a-InGaZnO4 (low density, 4.75 g/cc), O atom (bonded to 2 Ga and 1 Zn at 1.85 to 2.11 Å), defect-free, quenched sample 2 by DFT-r2SCAN (remark: such values missed their lab check; a learned potential made the glass) => ¹⁷O quadrupole coupling constant (C_Q) 5.20 MHz, ηQ 0.65